At the DFT-r2SCAN level, KAs [P2_12_12_1] shows a lattice thermal conductivity along a at 300 K by the Boltzmann equation in r2SCAN of 1.01 W/(m K), a lattice thermal conductivity along b at 300 K by the Boltzmann equation in r2SCAN of 0.56 W/(m K), a lattice thermal conductivity along c at 300 K by the Boltzmann equation in r2SCAN of 0.61 W/(m K), a free path beyond which half of the heat is carried at 300 K by the Boltzmann equation in r2SCAN of 9.7 nm, a mean lattice thermal conductivity with one isotope of each element at 300 K by the Boltzmann equation in r2SCAN of 0.73 W/(m K) and a share of the heat-carrying phonons' scattering that is by four-phonon collisions at 300 K by the Boltzmann equation in r2SCAN of 9.8 %.

According to r2SCAN's bands fitted to HSE06's (with spin-orbit coupling), GaP (gallium phosphide) has a band gap of the bands used, in HSE06 with spin-orbit coupling of 2.22 eV.

According to DFT-r2SCAN, Au4GeO4 [P4_2/n] has a calculated band gap of 0.52 eV.

According to DFT-r2SCAN, ordered Hf0.5Ti0.5W2 [F-43m] has a volume of 17.6 Å³ per atom.